Calculated properties

Task: estimate the SCAN result for MnSeO<sub>4</sub> (manganese selenate) [Cmcm] (spin-polarized, FM).
Answer: magnetization M 0.83 Bohr magnetons per atom

Task: estimate the DFT (PBE) result for Ti<sub>4</sub>Co<sub>5</sub>Ni [P4/mmm] (uniaxial strain ε = +1.6% along [100]) (remark: doubtful).
Answer: magnetization M 0.36 Bohr magnetons per atom

Task: estimate the DFT-LDA result for Ca2CoSi2O7 [P-421m] (spins alternating (100) planes).
Answer: magnetization M 0.00 Bohr magnetons per atom

Q: What does r2SCAN meta-GGA give for Gd<sub>2</sub>EuO<sub>3</sub> [Imm2] (uniaxial strain ε = +3% along [100])?
A: The magnetization M is 0.00 Bohr magnetons per atom.